Simulation summary

Crystal; Space group; Theory; Remark; Excess enthalpy over a mechanical mixture of P-4m2 Cs₂MgPbP₂ and P-4m2 Cs₂MgPbAs₂ [meV atom⁻¹]
orthorhombic Cs₂MgPbAsP; Pmm2, orthorhombic; WC; doubtful: it includes the strain energy of another functional's geometry; 1.986
orthorhombic ordered Cs₂MgPbAs₁.₅P₀.₅; Fmm2, orthorhombic; WC; doubtful: it includes the strain energy of another functional's geometry; 1.471